GaAs (space group F4̄3m, no. 216), selenium on the arsenic sublattice at the As-core 30° Shockley partial dislocation, Burgers vector 1/6⟨112⟩, line along ⟨110⟩, glide plane (111), core structure: glide set, with its core atoms paired along the line, one defect per 16.0 Å of line by DFT-r2SCAN -> d_NN(Se), bulk, q = +1 2.56 angstrom, Lowdin charge of Se, bulk defect in charge state +1 0.00 e